* amorphous InGaZnO4 with 6.9 OH groups/nm², surface Zn atom (bonded to 4 O; 1.1 Å below the adsorbate-free surface's top heavy atom) beside intact adsorbed TiCl4, adsorption density 0.86 nm⁻²: r²SCAN+rVV10 (remark: one small patch, and a learned potential made the glass; the surface is metastable, as it has a lower form; a bond of the surface opens) minimum bond distance r_min(Zn–O) 1.82 angstrom, maximum bond distance r_max(Zn–O) 2.24 angstrom